compound & symmetry & system & theory & remark & result \\
\hline
GaN & - & Cd–Mn complex (Cd_Ga–Mn_Ga), ground-state configuration in each charge state & DD-r2SCAN & not checked against measurements & lowest principal value of the elastic dipole (positive if it expands the crystal) (charge -1, Fermi level at the valence band top) 9.3 eV; middle principal value of the elastic dipole (positive if it expands the crystal) (charge -1, Fermi level at the valence band top) 14.4 eV; highest principal value of the elastic dipole (positive if it expands the crystal) (charge -1, Fermi level at the valence band top) 14.9 eV \\
OsAl & Pm-3m & La on Al's site & optB86b-vdW on r2SCAN geometries & not checked against measurements & solution energy (against bulk La and bulk Al) 3.63 eV \\
RhSi & Pnma & S trapped at a vacancy of Rh, 4 Si and 1 Rh around the sulfur atom & r2SCAN & - & Bader charge of S -1.27 e; Bader volume of S 17.8 Å³ \\
amorphous In-Ga oxide (In:Ga = 1:2) & - & In atom (with a share of the trapped electrons; neighbours O at 2.09, 2.13, 2.15, 2.59 and 2.64 Å; nearest metal Ga at 2.57 Å; 3.07 Å from the defect) at an O vacancy holding one H (charge -1; as H on metal; the missing O was bonded to 1 In and 3 Ga; nearest metals Ga at 1.4 Å, Ga at 2.0 Å, Ga at 2.3 Å, In at 3.1 Å and Ga at 3.3 Å) & LAK ΔSCF on r2SCAN geometries & not checked against measurements; a learned potential made the glass; metals trap two of the electrons, and in HSE06 such forms are almost never as stable as charge +1; without the cell's charged background, about 0.2 eV higher per unit of positive charge & core-level In 3d binding-energy shift (relative to its element's mean in the defect-free film) -0.40 eV \\
bilayer of GaSe-type GaInS2 (S-Ga-In-S from the bottom) on GaSe in AbbA BccB stacking & - & atomic planes listed from the bottom, A/B/C for anions, layers strained to share one in-plane unit cell & optB86b-vdW & not checked against measurements & electrostatic potential step (vacuum above minus below) -376.6 mV; interlayer shear mode of rigid layers 14.9 cm-1; interlayer breathing mode of rigid layers 26.4 cm-1 \\
amorphous oxide of In and Ga in the atomic ratio 1:1 & - & O atom (bonded to 2 In and 1 Ga; 2.82 Å from the defect) at an O vacancy with one H 2.1 Å away (charge -1; as H on metal; the missing O was bonded to 3 Ga; the metals nearest to the vacant site are Ga at 1.7 Å, In at 1.7 Å, Ga at 2.7 Å, Ga at 3.3 Å and Ga at 3.4 Å) & r2SCAN & not checked against measurements; a learned potential made the glass; metals trap two of the electrons, and in HSE06 such forms are almost never as stable as charge +1; includes a lasting rearrangement of the glass; without the cell's charged background, about 0.2 eV higher per unit of positive charge; with the core hole its sign may differ & initial-state O 1s binding-energy shift (relative to its element's mean in the defect-free film) 0.37 eV; initial-state O 1s binding-energy shift (relative to the same atom without the defect) -0.16 eV \\
C dangling bond (backed by three Si, a C adatom over a second-layer C) near the interface of SiO2 on the polar faces of 4H-SiC (model 2) & - & 0.5 Å into the amorphous SiO2 from interface 1, the Si face, (0001), of 4H-SiC against SiO2, total charge 0, reaction: C• + H2 → C-H + H & HISS & one path at one site in one model; the same calculation in HSE06 missed its lab check & reaction energy from separated reactants to separated products -0.19 eV \\
SiH2I2 adsorbed on Si-terminated CoSi2(111) precovered with 1.3 iPr-amd per nm² & - & 1.49 nm² cell, iPr-amd: N,N'-diisopropylacetamidinate & RPBE//rev-vdW-DF2 & the same calculation in rev-vdW-DF2 missed its lab check on clean surfaces & adsorption energy (negative if bound) 0.38 eV \\
macedonite (PbTiO3) & - & Cl in an interstitial position (Cl_i) & HSE06 & a lower state may be missing; the guest may have taken a host atom's site; a charge may not be stable; a further charge may be stable; this method missed its lab check & highest stable charge 3 e \\
amorphous In-Zn oxide (In:Zn = 5:1) & - & O atom (bonded to 4 In; 3.48 Å from the defect) at interstitial H (charge -1; as a hydroxyl; nearest metals Zn at 2.5 Å, In at 2.7 Å, In at 2.9 Å, In at 2.9 Å and In at 3.1 Å) & HSE06 on r2SCAN geometries & such values missed their lab check; a learned potential made the glass; it may ionize in a larger cell; metals trap two of the electrons, and in HSE06 such forms are almost never as stable as charge +1; includes a lasting rearrangement of the glass & quadrupole coupling C_Q of ¹⁷O -2.54 MHz \\
Mo & Im-3m & randomly placed Sn atoms on Mo sites, concentration of 3.0 per 100 host sites & PBEsol & - & density of states at the Fermi level 0.56 states/(eV atom) \\
O_i in a-Ga-Zn-O (Ga:Zn = 1:2) & - & site hosting a peroxide anion at net defect charge 0, cation–O distances 1.89 Å (Ga) and 1.98 Å (Zn) for one atom, 1.96 and 1.98 Å (both Zn) for the other & HISS & a learned potential made the glass; not checked against measurements, and a related check on crystals missed; one site in one model; includes a lasting rearrangement of the glass & transition level below conduction band (0/-2) 1.90 eV; transition level above valence band (0/-2) 1.92 eV \\